TiSnO$_4$ (I4$_1$md), missing oxygen atom, 8b site (0, 0.2, 0.24) | r2SCAN with HSE06 band edges (remark: further charges may be stable) | transition level (2+/0) above E$_v$: 2.63 eV | transition level (2+/0) below E$_c$: 0.81 eV
half-Heusler TiRhSb, (100) facet, top layer TiSb, then Rh | r2SCAN | work function Φ: 3.71 eV
D03 Ta$_3$W (Fm$\bar{3}$m), isolated Mn solute atom | r2SCAN (remark: it replaces Ta; with a chemical potential of -0.01 eV for the replaced atom) | E$_{sol}$ relative to the pure solute element: 0.18 eV
corundum (aluminium oxide), chlorine-magnesium pair (Cl$_\text{O}$–Mg$_\text{Al}$) | r2SCAN | metastable double donor level (2+/+) above E$_v$: -0.07 eV | metastable donor level (+/0) above E$_v$: -0.08 eV
CuTaPS$_5$ (P$\bar{1}$) | HSE06 | theoretical bandgap in the monolayer limit: 1.42 eV
strontium metasilicate (P2$_1$2$_1$2$_1$), (010) facet, top layer O, then O | r2SCAN | theoretical electronic band gap of the surface: 3.12 eV
Sr$_6$Y$_2$Al$_4$O$_{15}$ (C2), hydrogen interstitial, Δμ at the growth limit of lowest defect ΔH$_f$ | r2SCAN with HSE06 band edges | defect formation energy at the valence band maximum (q = +1): -2.27 eV | defect formation energy at the valence band maximum (q = -1): 5.32 eV
sinoite (disilicon dinitride oxide), ruthenium incorporated on the silicon sublattice | r2SCAN with HSE06 band edges | double acceptor level (-/2-) above E$_v$: 5.09 eV | double acceptor level (-/2-) below E$_c$: 1.52 eV | triple acceptor level (2-/3-) above E$_v$: 5.17 eV | triple acceptor level (2-/3-) below E$_c$: 1.44 eV | transition level (3-/4-) above E$_v$: 6.36 eV | transition level (3-/4-) below E$_c$: 0.25 eV